DFT results

Task: estimate the r2SCAN+rVV10 result for CuPd(110) on LaAlO3(10−14) (rhombohedral perovskite structure).
Answer: spacing 1.80 Å

Q: What does HSE06 + SOC give for the In0.25Al0.75As0.4375P0.5625–InxGa1−xAs (x = 0.0625) heterointerface on GaAs(001)?
A: The electron barrier from the first layer into the second is -0.151 eV, the hole barrier from the first layer into the second is -0.674 eV, the computed first layer's gap is 2.017 eV and the computed second layer's gap is 1.191 eV.

Q: What does r2SCAN+rVV10 give for tetragonal TiAl3(101)/orthorhombic BaSiO3(001)?
A: The shortest distance across is 1.87 Å and the interface dipole is 3.60 eV.

Task: estimate the HSE06 hybrid DFT result for (001)-oriented TiSi contact on (111)-oriented silicon, with antimony substituted for silicon at the interface (1.95 × 10¹⁴ atoms per square centimeter) (remark: the Fermi level reaches a band edge; an idealized interface; the same calculation in r2SCAN failed its lab check).
Answer: shift of the electron barrier (doped less clean) -0.32 eV

Q: What does r2SCAN with hybrid band edges give for the GaAs–Si0.8Ga0.2O1.9 interface (remark: a learned potential made the glass; this method failed its lab check)?
A: The electron barrier is 2.78 eV and the hole barrier is 4.208 eV.

When Mg on AlN is measured, the Schottky barrier for electrons is 1.64 eV (film, counter-electrode).
Q: What does r2SCAN with HSE06 band edges give for a Mg/AlN(10-10) stack (remark: this method failed its lab check)?
A: The electron barrier is 2.77 eV and the hole barrier is 2.84 eV.

Q: What does r2SCAN+rVV10 give for the tetragonal AlGaAs2(100) [zincblende (110)]/tetragonal Ga2AsP(112) [zincblende (110)] heterointerface, fit 4 (remark: not checked against measurements)?
A: The valence offset (film less substrate) is -0.04 eV and the conduction offset (film less substrate) is -0.06 eV.

Task: estimate the r2SCAN meta-GGA result for an AuCu3/O-terminated diamond(110) stack.
Answer: interface energy 1.93 J/m²

Q: What does r2SCAN meta-GGA give for a LaCu2/α-Ga2O3(0001) stack?
A: The interface energy is -2.58 J/m².

Q: What does r2SCAN+rVV10 with HSE06 band edges give for a PtSe2/ZrSe3 van der Waals heterostructure (remark: this method failed a lab check: barrier for holes)?
A: The hole barrier from the lower sheet into the upper is 0.031 eV.

Q: What does r2SCAN+rVV10 with HSE06 band edges give for a HfSSe/WTeS van der Waals heterostructure?
A: The electron barrier from the lower sheet into the upper is -0.402 eV.

Q: What does r2SCAN+rVV10 give for tetragonal CuPN2(101)/tetragonal FeF2(001)?
A: The work of separation is 1.19 J/m², the shortest distance across is 1.87 Å and the interface dipole is 1.37 eV.